First-principles data

* HgCd2Te3 (space group Cmc21): r2SCAN meta-GGA bulk modulus 40 GPa
* Hf-Ti-Bi compound HfTi4Bi4 (space group No. 87), (1 1 0)-oriented surface: r2SCAN meta-GGA work function 4.02 eV
* AgCuZnSnSe4 (space group No. 82): r2SCAN meta-GGA lattice thermal conductivity in its best direction at 300 K by the Boltzmann equation in r2SCAN 2.17 W/(m K), rise in the lattice thermal conductivity in r2SCAN at 300 K with one isotope of each element 0.6 %
* N2O (0 1 1) (space group No. 62): r2SCAN+rVV10 surface energy 0.09 J/m2